Calculated properties

At the r2SCAN-L level, half-Heusler TiCoSb [F-43m] (-3% uniaxial strain along [110]) shows an atomic volume of 16.6 Å³ per atom.

At the Hartree-Fock level, NaCaLuH6 (sodium calcium lutetium hydride) [P-6] (10 GPa) (remark: without LO-TO splitting) shows a highest-frequency Γ mode without LO–TO splitting of 1461 cm^-1.

According to DFT (r2SCAN), AuIn3As2Te2 [P-4m2] (at 2 GPa) has a lowest zone-center optical phonon frequency (negative if imaginary) of 11.53 cm^-1.

At the MS-B86bl level, Rb2CuBr3Cl [Amm2] (remark: not the ground state; doubtful) shows a me* of 1.57 m_e.